{"compound": "noncentrosymmetric orthorhombic Pca2₁ polymorph of HfO2", "system": "(111) film, 0% biaxial strain, homogeneous switching via the tetragonal phase", "method": "r²SCAN+rVV10", "remark": "this method missed its lab check; real films switch at far lower fields", "intrinsic coercive field from the path's steepest slope (forward) [MV/cm]": 20.2, "intrinsic coercive field from the path's steepest slope (backward) [MV/cm]": 20.1}
{"compound": "SiBr2CH3* → SiBrCH3* + Br* on Si-terminated TiSi(210) (b < c < a)", "method": "rev-vdW-DF2", "remark": "not checked against measurements", "reaction energy (each species adsorbed separately) [eV]": 0.01}
{"compound": "metal-to-metal interface of fcc Ir(111) with an interfacial B dose of 6.9 × 10¹⁴ at/cm²", "system": "bottom-up stacking order, aligned close-packed rows, the two electrodes twinned with respect to each other", "method": "r²SCAN + Landauer transport", "remark": "this method missed its lab check on sharp joins of pure metals; an idealized interface", "specific resistance [fΩ m²]": 0.766, "mean electron reflection probability [%]": 59.2, "Landauer conductance per area [×10¹⁵ S/m²]": 0.7729}
{"compound": "water interstitial (H2O or 2 OH) in amorphous In-Ga-Zn oxide of atomic ratio In:Ga:Zn = 2:3:1", "system": "at a site beside a void where it rests at charge 0 as a whole molecule, with O bonded to In at 2.26 Å, Fermi level at the conduction band minimum, against water vapour", "method": "HSE06", "remark": "a learned potential made the glass; not checked against measurements, and a related check on crystals missed; without dispersion; one site in one model", "formation energy (charge 0) [eV]": -0.22}
{"compound": "BiPtSe", "space_group": "P213, #198", "system": "geometry optimized at the r²SCAN level", "method": "r²SCAN + Boltzmann transport with a constant relaxation time", "remark": "this method missed its lab check on Hall coefficients for a constant mean free path; the mean Hall coefficient's sign depends on the scattering that is assumed", "ordinary weak-field Hall coefficient at 295 K (negative if electron-like) [×10⁻¹⁰ m³/C]": -5.17}
{"compound": "reaction Ru(chd)(CO)3* + O* → Ru(cyclo[CH2CHCHCHCHCH])(CO)3* + OH* on Ru(10-15)", "system": "chd: 1,3-cyclohexadiene", "method": "optB88-vdW//rev-vdW-DF2", "remark": "the same calculation in rev-vdW-DF2 missed its lab check; the barrier may be far too high, as the path may not begin at the reactant's lowest pose", "activation barrier from the separately adsorbed reactants [eV]": 1.42}
{"compound": "isolated neutral Ir–Ir atom pair", "system": "classical trajectories on the repulsive branch of the lowest potential curve found, at the stated c.m. energy", "method": "scalar-relativistic PBE0", "remark": "not checked against measurements", "momentum-transfer cross section (at 100 eV) [Å²]": 5.24, "momentum-transfer cross section (at 300 eV) [Å²]": 3.64, "momentum-transfer cross section (at 1000 eV) [Å²]": 2.23, "momentum-transfer cross section (at 3000 eV) [Å²]": 1.32}
{"compound": "α-Al2O3", "system": "rhenium substitutional on aluminum, defect density 1e20 cm-3, +1 charge state, 3 unpaired spins, electron-phonon scattering not included", "method": "HSE06 (partly with r²SCAN force constants) + T-matrix and Boltzmann transport", "remark": "the same calculation in r2SCAN missed its lab check on dopants that give free carriers; leaves out scattering by the defect's spin or reorientation", "mean phonon-defect scattering rate from the mass change alone (2 THz) [ns⁻¹]": 4.6, "mean phonon-defect scattering rate from the mass change alone (3 THz) [ns⁻¹]": 78, "mean phonon-defect scattering rate from the mass change alone (4 THz) [ns⁻¹]": 550, "mean phonon-defect scattering rate from the mass change alone (6 THz) [ns⁻¹]": 82, "mean phonon-defect scattering rate from the mass change alone (8 THz) [ns⁻¹]": 68, "mean phonon-defect scattering rate from the mass change alone (12 THz) [ns⁻¹]": 42}
{"compound": "Mo35Al65 in amorphous form", "system": "melt-and-quench method", "method": "PBEsol", "remark": "a learned potential made the glass", "typical distance from Mo to the nearest Mo [Å]": 2.60, "typical distance from Mo to the nearest Al [Å]": 2.59, "typical distance from Al to the nearest Al [Å]": 2.61}
{"compound": "ZnO", "system": "vacancy-assisted diffusion of substitutional aluminum on zinc sites, path: the lowest for long-range travel within one plane, charge -1", "method": "HSE06", "remark": "a rival form or path lies close; not checked against measurements", "migration volume (positive if pressure raises the barrier) [Å³]": -5.0, "slope of the migration barrier with tensile biaxial strain in the (001) plane [meV/%]": 84, "slope of the migration barrier with tensile strain under uniaxial stress along [100] (minimum over orientations) [meV/%]": -33, "slope of the migration barrier with tensile strain under uniaxial stress along [100] (maximum over orientations) [meV/%]": 84}
{"compound": "gas-phase ion-pair formation e⁻ + GeMeCl → GeCl⁺ + CH3⁻ + e⁻", "method": "B2GP-PLYP-D3(BJ)//ωB97X-D3(BJ)", "remark": "not checked against measurements", "thermochemical threshold energy at 0 K [eV]": 10.05}
{"compound": "amorphous indium zinc oxide with an atomic In:Zn ratio of 5:1", "system": "In atom (neighbours O at 2.03, 2.15, 2.16, 2.31 and 2.36 Å; H at 1.82 Å; nearest metal Zn at 2.98 Å; 1.82 Å from the defect) at interstitial H (charge -1; as H on metal; nearest metals In at 1.8 Å, In at 2.6 Å, In at 2.7 Å, In at 3.0 Å and In at 3.1 Å)", "method": "HSE06 on r²SCAN geometries", "remark": "such values missed their lab check, which had only other elements; a learned potential made the glass; usually not the lowest form at this charge", "quadrupole coupling C_Q of ¹¹⁵In [MHz]": 228, "field-gradient asymmetry η": 0.61}